Calculated properties

(001) YPt₄Ge surface (Pmma), 6.8 Å film by HISS (remark: doubtful: it includes the strain energy of another functional's geometry) => γ_surf 1.05 J/m^2
(10-10) Au₅Ag surface (P-62m), 17.2 Å film by r²SCAN => WF 4.98 eV
Sn₂Te₃ (R-3m) by HSE => density of states N(E) averaged over approximately EF ± 0.2 eV 0.431 states/eV per atom
(10-10) ScHfP₂ surface (R-3m), 6.4 Å film by GGA-PBEsol => γ_surf 2.24 J/m^2
(11-20) TiNbMo₄Ru₂ surface (R-3m), 6.6 Å film by r²SCAN => density of states N(E) averaged over approximately EF ± 0.2 eV 1.091 states/eV per atom
(100) BaSr₂RhO₅ surface (Immm), 7.6 Å film by r²SCAN => ionization potential (IP) 2.93 eV
YB₄ (P4/mbm), Sc_Y, 1 in 8 by r²SCAN => substitution energy E_sub 0.73 eV
InAlB₂P₄ (Pmm2), Al_P⁰ (site 2 of 3), 32-atom cell, from the pure elements by revTPSS (remark: doubtful: it includes the strain energy of another functional's geometry) => formation energy E_f 1.10 eV
Pd₈GaGe₂ (Immm), Cd_Pd (next to 2 Ga, 2 Ge and 7 Pd), 6.25% Cd by r2SCAN+rVV10 => density of states N(E) averaged over approximately EF ± 0.4 eV 0.301 states/eV per atom
Mg₂Cd₂STe₃ (C2) by evGW@r2SCAN => computed maximum gap around the Fermi energy 2.705 eV, computed HOMO-LUMO gap 2.705 eV
VCo₃ (Pm-3m), Pd_V, 1 in 8 by GGA-PBEsol => substitution energy E_sub 2.55 eV
SrMg₅S₆ (C2/m) by SCAN+rVV10 => electron effective mass 0.47 m_0